DFT results

DFT-PBEsol predicts that BN (F-43m) (-4.5% biaxial strain in the (001) plane, other dimensions held) has an E_strained − E_unstrained of 79.76 meV/atom and an average of the two in-plane principal stresses (tension taken as positive) of -52.81 GPa.
DFT-PBEsol gives B1 BaS (under biaxial strain of +1.6% in the (001) plane) an E_strained − E_unstrained of 5.070 meV/atom and an average of the two in-plane principal stresses (tension taken as positive) of 1.675 GPa.
DFT (r2SCAN) predicts that alpha-MgH2 (P42/mnm) (+4.5% shear strain between [001] and [100]) has an E_strained − E_unstrained of 2.599 meV/atom and a shear stress component of 1.849 GPa.
EAM (force field) predicts that Zr2Ag (I4/mmm) (under biaxial strain of +1.5% in the (001) plane) (remark: doubtful: it relaxed to a cell whose proportions differ from the given one's by over 8%) has an E_strained − E_unstrained of 0.443 meV/atom and an average of the two in-plane principal stresses (tension taken as positive) of 0.212 GPa.
DFT-PBE gives LiBC (P63/mmc) (-0.5% [1-100] uniaxial strain) an E_strained − E_unstrained of 0.416 meV/atom and a longitudinal stress in uniaxial tension (+) or compression (−) of -3.169 GPa.
DFT (r2SCAN) predicts that AuGa2 (Fm-3m) (under biaxial strain of -1.5% in the (001) plane) (remark: doubtful) has an E_strained − E_unstrained of 2.076 meV/atom.
Vashishta (force field) gives zincblende InP (+2.4% axial strain along [111] at fixed cross-section) an E_strained − E_unstrained of 5.391 meV/atom and a longitudinal stress in uniaxial tension (+) or compression (−) of 2.808 GPa.
MACE-MPA-0 (machine-learned potential) predicts that wurtzite SiC (+1.6% (11-20) biaxial strain, out-of-plane dimension fixed) has an E_strained − E_unstrained of 9.319 meV/atom and an average of the two in-plane principal stresses (tension taken as positive) of 8.535 GPa.
r²SCAN+D4 predicts that Zn2SeTe (P-4m2) (-3.6% (001) biaxial strain, out-of-plane dimension fixed) has an E_strained − E_unstrained of 29.13 meV/atom and an average of the two in-plane principal stresses (tension taken as positive) of -5.585 GPa.
DFT-PBE gives B1 MgS (+1.5% [110] uniaxial strain) an E_strained − E_unstrained of 1.536 meV/atom and a longitudinal stress in uniaxial tension (+) or compression (−) of 1.845 GPa.
PET-OMAD-S (machine-learned potential) gives cubic BAs (F-43m) (-1.2% biaxial strain in the (111) plane) an E_strained − E_unstrained of 4.173 meV/atom and an average of the two in-plane principal stresses (tension taken as positive) of -4.210 GPa.
PET-MAD-S 1.6 (machine-learned potential) predicts that BeZnS2 (R3m) (+1.5% axial strain along [0001] at fixed cross-section) has an E_strained − E_unstrained of 2.100 meV/atom and a longitudinal stress in uniaxial tension (+) or compression (−) of 2.613 GPa.
PET-OMAD-S+D3(BJ) (machine-learned potential) gives zinc-blende GaAs (F-43m) (-4.5% biaxial strain in the (001) plane, other dimensions held) an E_strained − E_unstrained of 49.24 meV/atom and an average of the two in-plane principal stresses (tension taken as positive) of -8.885 GPa.
DFT-PBEsol gives C (Fd-3m) (+0.8% [001] uniaxial strain) an E_strained − E_unstrained of 0.711 meV/atom and a longitudinal stress in uniaxial tension (+) or compression (−) of 8.286 GPa.
MACE-MPA-0 (machine-learned potential) predicts that CaGaSiH (P3m1) (-1.5% biaxial strain in the (0001) plane) has an E_strained − E_unstrained of 3.762 meV/atom and an average of the two in-plane principal stresses (tension taken as positive) of -2.437 GPa.
PET-OMat-S (machine-learned potential) predicts that alpha-Hf (shear strain of +4.5% between the [0001] and [11-20] directions) has an E_strained − E_unstrained of 7.110 meV/atom and a shear stress component of 2.280 GPa.
optB88-vdW gives rorisite (CaFCl) (P4/nmm) (+3% (001) biaxial strain, out-of-plane dimension fixed) an E_strained − E_unstrained of 13.74 meV/atom and an average of the two in-plane principal stresses (tension taken as positive) of 3.967 GPa.
PET-OMat-S (machine-learned potential) predicts that SnSi3 (P-4m2) (-1.6% uniaxial strain along [100]) has an E_strained − E_unstrained of 2.126 meV/atom and a longitudinal stress in uniaxial tension (+) or compression (−) of -1.794 GPa.
PET-OMat-S (machine-learned potential) predicts that L10 AuCu (under biaxial strain of +1% in the (001) plane) has an E_strained − E_unstrained of 0.333 meV/atom and an average of the two in-plane principal stresses (tension taken as positive) of 0.333 GPa.
PBE+D3 predicts that MgGeN2 (P3m1) (under biaxial strain of +3% in the (0001) plane) has an E_strained − E_unstrained of 19.13 meV/atom and an average of the two in-plane principal stresses (tension taken as positive) of 7.998 GPa.
SevenNet-0 (machine-learned potential) gives GaAlN2 (P3m1) (under biaxial strain of +1% in the (11-20) plane) an E_strained − E_unstrained of 2.404 meV/atom and an average of the two in-plane principal stresses (tension taken as positive) of 3.443 GPa.
GFN1-xTB (tight binding) gives anatase (TiO2) (under biaxial strain of +3% in the (110) plane) an E_strained − E_unstrained of 12.06 meV/atom and an average of the two in-plane principal stresses (tension taken as positive) of 6.129 GPa.
LAK predicts that ceria (CeO2) (Fm-3m) (-1% biaxial strain in the (001) plane) has an E_strained − E_unstrained of 4.035 meV/atom and an average of the two in-plane principal stresses (tension taken as positive) of -4.016 GPa.
CHGNet 0.3.0 (machine-learned potential) predicts that B1 SrS (shear strain of +1.5% between the [001] and [110] directions) has an E_strained − E_unstrained of 0.221 meV/atom and a shear stress component of 0.169 GPa.